compound; case; functional; remark; isotropic ⁷⁵As hyperfine coupling a [MHz]; axial ⁷⁵As hyperfine coupling b (A∥ = a + 2b) [MHz]
cubic GaAs; Fe in an interstitial position, charge +1, spin 3/2, about C3v symmetry, nucleus: As with 4 Ga at 2.39 to 2.46 Å, 5.01 Å from the atom with the most spin; DD-PBE0 on HSE06 geometries; the isotropic part lacks core polarization; 5.57; 1.29